Calculated properties

When Zr replacing Hf (15-fold site) in hexagonal Hf5Ge3 (P63/mcm, #193) (1 out of 20) is calculated with HSE06, the N(E) within ~0.4 eV of E_F is 0.371 states/eV per atom.
When rhombohedral Sr3LiAu2Sn3 (R32, #155) is calculated with PBEsol, the N(E) within ~0.4 eV of E_F is 0.338 states/eV per atom and the maximum phonon frequency at Γ (simulation cell) is 370.2 cm⁻¹.
We ran r2SCAN+rVV10+SOC on a neutral Sn-on-Ge antisite in monoclinic ordered InSn0.5Ge0.5Te2 (P2/m, #10) (32-atom supercell) and found that its N(E) within ~0.4 eV of E_F is 0.383 states/eV per atom.
We ran r2SCAN+SOC on orthorhombic BaPt2Al2 (Cmme, #67) and found that its N(E) within ~0.4 eV of E_F is 0.528 states/eV per atom.
When a neutral Ca-on-Ni antisite (site 2 of 4) in Ca3YNi8 (Cm) (36-atom cell) is calculated with HSE06, the N(E) within ~0.4 eV of E_F is 0.467 states/eV per atom.
When a neutral Sc-on-Hf antisite in orthorhombic Sc3HfCo4 (Pmmm, #47) (32-atom supercell) is calculated with WC, the N(E) within ~0.4 eV of E_F is 0.574 states/eV per atom, the near-E_F spin polarization is 16.24 %, the net spin magnetization integrated over the cell is 4.654 μB and the maximum atom-resolved spin moment is 0.494 μB.
When monoclinic Ba3In2As3P (Cm, #8) is calculated with LDA, the N(E) within ~0.4 eV of E_F is 0.113 states/eV per atom.
We ran HSE03 on Mn replacing W (site 1 of 2) in orthorhombic ordered W1.5Mo1.5Al (Pmm2, #25) (1 out of 12) and found that its N(E) within ~0.4 eV of E_F is 0.402 states/eV per atom.
When a neutral Np vacancy in cubic NpCo2 (Fd-3m, #227) (24-atom supercell) is calculated with LDA, the N(E) within ~0.4 eV of E_F is 2.067 states/eV per atom, the near-E_F spin polarization is 52.92 %, the net spin magnetization integrated over the cell is 12.63 μB and the maximum atom-resolved spin moment is 2.476 μB.
We ran r2SCAN+rVV10 on monoclinic Ti2MoSeTe5 (Cm, #8) and found that its N(E) within ~0.4 eV of E_F is 0.711 states/eV per atom.
We ran r2SCAN+D3(BJ)-ATM on Nb substituting for Ta in TaWS4 (Pmmn) (1 in 4) and found that its N(E) within ~0.4 eV of E_F is 0.406 states/eV per atom.
When a neutral Cu vacancy in Pd3AgCu2 (P4/mmm) (24-atom cell) is calculated with r2SCAN+D3(BJ) (remark: doubtful), the N(E) within ~0.4 eV of E_F is 1.113 states/eV per atom.
When a neutral Ni vacancy (8-fold site) in hexagonal BaNi4Ga6 (P-6m2, #187) (33-atom supercell) is calculated with r2SCAN+rVV10, the N(E) within ~0.4 eV of E_F is 0.421 states/eV per atom.
When a neutral V vacancy in VSnS3Te (P3m1) (24-atom cell) is calculated with r2SCAN+D3(BJ), the N(E) within ~0.4 eV of E_F is 0.282 states/eV per atom, the near-E_F spin polarization is 58.33 %, the net spin magnetization integrated over the cell is 2.487 μB and the maximum atom-resolved spin moment is 1.123 μB.
When monoclinic Zr3Pt4Si4 (C2/m, #12) is calculated with HSE06, the N(E) within ~0.4 eV of E_F is 0.223 states/eV per atom.
When monoclinic NbVS4 (C2/m, #12) is calculated with rVV10, the N(E) within ~0.4 eV of E_F is 0.482 states/eV per atom, the near-E_F spin polarization is -28.59 %, the maximum atom-resolved spin moment is 0.975 μB and the ΔH_mix relative to NbS2 (P63/mmc) and VS2 (P63/mmc) is 11.22 meV per atom.
We ran HSE06 on P substituting for Te (site 1 of 6) in TiMo3Se2Te6 (P3m1) (1 in 18) and found that its N(E) within ~0.4 eV of E_F is 0.191 states/eV per atom.
When Pb substituting for Zr (site 4 of 4) in Zr5Te6 (P-3m1) (1 in 15) is calculated with HSE06, the N(E) within ~0.4 eV of E_F is 0.444 states/eV per atom.
We ran PBEsol on a neutral Ti vacancy (site 2 of 7) in triclinic Ti13Co2 (P-1, #2) (30-atom supercell) and found that its N(E) within ~0.4 eV of E_F is 1.389 states/eV per atom.
We ran r2SCAN on monoclinic RhPd4 (C2/m, #12) (remark: doubtful: a missing or small moment may come from starting with too little spin, or none) and found that its N(E) within ~0.4 eV of E_F is 1.627 states/eV per atom.
We ran HSE06 on triclinic In2AlSb3 (P1, #1) and found that its N(E) within ~0.4 eV of E_F is 0.336 states/eV per atom.
We ran HSE06 on W2C (P-31m) and found that its N(E) within ~0.4 eV of E_F is 0.445 states/eV per atom.
We ran PBEsol on β-hafnium metal and found that its N(E) within ~0.4 eV of E_F is 1.815 states/eV per atom, its single-crystal elastic constant C11 is 87.02 GPa, its single-crystal elastic constant C12 is 116.9 GPa and its single-crystal elastic constant C44 is 54.42 GPa.
When C replacing N in orthorhombic Ti3ZnN (Cmcm, #63) (1 out of 6) is calculated with HSE06, the N(E) within ~0.4 eV of E_F is 0.457 states/eV per atom.
We ran HSE12 on La replacing Y in cubic YMnNi4 (F-43m, #216) (1 out of 4) and found that its N(E) within ~0.4 eV of E_F is 0.373 states/eV per atom, its near-E_F spin polarization is -28.85 %, its net spin magnetization integrated over the cell is 24.59 μB and its maximum atom-resolved spin moment is 4.451 μB.
We ran r2SCAN+rVV10 on trigonal CrSe2 (chromium diselenide) (P-3m1, #164) and found that its N(E) within ~0.4 eV of E_F is 0.510 states/eV per atom, its near-E_F spin polarization is 52.69 % and its maximum atom-resolved spin moment is 2.843 μB.
When I replacing Te in monoclinic ordered HfSe1.5Te0.5 (C2/m, #12) (1 out of 4) is calculated with optB88-vdW, the N(E) within ~0.4 eV of E_F is 0.254 states/eV per atom.
When Be replacing Fe in L12 Fe3Ga (x_Be = 4.17%) is calculated with PBEsol, the N(E) within ~0.4 eV of E_F is 0.656 states/eV per atom, the near-E_F spin polarization is -26.87 %, the net spin magnetization integrated over the cell is 51.54 μB and the maximum atom-resolved spin moment is 2.367 μB.
When Ga substituting for Si (4-fold site) in Ce2Si7 (Cmmm) (1 in 28) is calculated with PBEsol, the N(E) within ~0.4 eV of E_F is 1.028 states/eV per atom.
When Hf replacing Ti in epsilon-dititanium nitride (x_Hf = 25%) is calculated with TM, the N(E) within ~0.4 eV of E_F is 0.489 states/eV per atom.
When Sb replacing Ta (site 2 of 2) in triclinic Ta2W3S8Se2 (P1, #1) (1 out of 4) is calculated with r2SCAN (remark: doubtful: the average over energy may be far from the value at the Fermi level itself, and can even change the other way), the N(E) within ~0.4 eV of E_F is 0.241 states/eV per atom.
We ran PBEsol on a neutral Nb vacancy in cubic NbRh7 (Fm-3m, #225) (32-atom supercell) and found that its N(E) within ~0.4 eV of E_F is 1.048 states/eV per atom.